O interstitial in amorphous Ga-Zn-O (Ga:Zn = 1:1), at a site where it rests at charge 0 as a peroxide ion, with O bonded to Zn at 1.99 Å, Ga at 2.01 Å, and O bonded to Ga at 1.89 Å, Fermi level at the conduction band minimum, against ½O2 by DD-PBE0 (remark: a learned potential made the glass; not checked against measurements, and a related check on crystals missed; one site in one model) => formation energy (charge 0) 1.02 eV
surface reaction CH2NC* + O* ⟶ CHNC* + OH* on the Mo(111) slab by RPBE//rev-vdW-DF2 => activation barrier from the separately adsorbed reactants 0.88 eV
cubic Ta in Im-3m, #229, free-standing 0.79 nm diameter [100] nanowire, 9 atoms/cell, 300 K, I ∥ wire axis by PBEsol on rescaled r²SCAN geometries (remark: not checked against measurements; functionals differ widely on its moments; its moments gain little, and may vanish with more k-points) => ballistic conductance (Fermi level shifted by -0.2 eV) 10.9 G₀, ballistic conductance (Fermi level shifted by -0.1 eV) 13.1 G₀, ballistic conductance (Fermi level shifted by +0.1 eV) 9.86 G₀, ballistic conductance (Fermi level shifted by +0.2 eV) 8.75 G₀
cleavage of iodine from surface-bound SiI3, with SiI2 and I both staying adsorbed, on NbSi2(10-12) terminated by silicon by harmonic transition-state theory on RPBE//rev-vdW-DF2 => log10 of the forward rate constant in s⁻¹ (200 °C) 11.6, log10 of the forward rate constant in s⁻¹ (300 °C) 11.7, log10 of the forward rate constant in s⁻¹ (400 °C) 11.8